{"compound": "GaPdRh2", "space_group": "I4/mmm, no. 139", "method": "PBEsol", "volume [Å³ per atom]": 13.8}
{"compound": "LuScB2O6", "space_group": "R-3", "system": "-0.5% uniaxial strain along [0001]", "method": "PBEsol", "lowest optical phonon at the zone centre (negative if imaginary) [cm⁻¹]": 124.1}
{"compound": "AlCoRuHf", "space_group": "F-43m, no. 216", "method": "HSE06", "formation energy [eV per atom]": -0.73}
{"compound": "In2SeI4", "space_group": "I4/mmm, no. 139", "method": "PBEsol", "lowest optical phonon at the zone centre (negative if imaginary) [cm⁻¹]": 28.40}
{"compound": "Rh5Ta3", "space_group": "Cmmm, no. 65", "method": "MACE-MPA-0 (machine-learned potential)", "lowest optical phonon at the zone centre (negative if imaginary) [cm⁻¹]": 82.10}
{"compound": "CdFrCl3", "space_group": "Pm-3m, no. 221", "system": "under +2.25% shear between [110] and [001]", "method": "HSE06", "calculated band gap [eV]": 3.09}
{"compound": "ZnAlSbS", "space_group": "R3m", "method": "r2SCAN", "mean lattice thermal conductivity at 300 K [W/(m K)]": 4.798, "lattice thermal conductivity across the c axis at 300 K [W/(m K)]": 4.376, "lattice thermal conductivity along the c axis at 300 K [W/(m K)]": 5.643, "mean lattice thermal conductivity at 300 K with a single isotope of each element [W/(m K)]": 4.848}
{"compound": "YLiK2I6", "space_group": "R3, no. 146", "method": "r2SCAN", "formation energy [eV per atom]": -1.75}